DFT results

Crystal & Symmetry & Case & Functional & Remark & Most positive stable charge state [e] & Minimum stable charge state [e] \\
\hline
Ge$_{4}$SeS$_{3}$ & No. 2 & F$_\text{i}$, atomically ordered alloy & r2SCAN+rVV10 with HSE06 band edges & a lower state may be missing & 1 & -1 \\
InAl7N8 & Cm & Mn on In's site, an ordered alloy & r2SCAN with HSE06 band edges & this method missed its lab check & 2 & -1 \\